1. Pt<sub>8</sub>LaCa<sub>3</sub> in Cm, Y<sub>Ca</sub> center (next to 4 Ca and 12 Pt), 1 out of 9: r2SCAN substitution energy -0.56 eV
2. Bi<sub>3</sub>Ca<sub>5</sub>O in Fmmm, Ge<sub>Bi</sub> center (9-fold site), 1 out of 12: PET-MAD-S 1.6 (machine-learned potential) substitution energy 0.73 eV
3. Hg<sub>2</sub>MgSSe<sub>2</sub> in Cmc2<sub>1</sub>, In<sub>Hg</sub> center, 1 out of 12: r2SCAN substitution energy -0.38 eV
4. AlCoMn<sub>2</sub> in F-43m, Au<sub>Co</sub> center, 1 out of 8: r2SCAN+rVV10 substitution energy -0.17 eV
5. B11 TiAu in P4/nmm, Ga substituting for Ti, 1 in 16: r2SCAN substitution energy 0.71 eV
6. 2H-TaSe2 in P63/mmc, Gd substituting for Ta, 1 in 8: SevenNet-l3i5 (machine-learned potential) (remark: doubtful: it includes the strain energy of another functional's geometry) substitution energy -0.94 eV
7. M'-TaYO<sub>4</sub>, Ca<sub>Y</sub> center, 1 out of 4: SevenNet-0 (machine-learned potential) substitution energy 3.22 eV
8. LaPt2PdSi2 in C2/m, Ir substituting for Pt, 1 in 8: HSE06 substitution energy -0.02 eV
9. Zn<sub>2</sub>CdMgS<sub>4</sub> in I-42m, Hg<sub>Zn</sub> center, 1 out of 8: PBEsol substitution energy 1.28 eV
10. WSi<sub>4</sub>C<sub>5</sub> in R3m, Sn<sub>Si</sub> center (site 4 of 4), 1 out of 16: PBEsol (remark: doubtful: the cells may differ in a second way, such as a distortion that only some of them made, so their differences needn't come from the stated change) substitution energy 2.82 eV
11. AlCoSi in F-43m, Ir<sub>Co</sub> center, 1 out of 8: HSE06 substitution energy -1.39 eV
12. In<sub>9</sub>LaCa<sub>2</sub> in P4/mmm, Hg<sub>In</sub> center (site 4 of 4), 1 out of 18: HSE06 (remark: doubtful: it includes the strain energy of another functional's geometry) substitution energy 0.04 eV